First-principles data

Calculations on Sr2Si3 (space group Cmcm, no. 63) with r²SCAN yield a mean density of states in a window of roughly ±0.4 eV centred on EF of 0.440 states/eV per atom.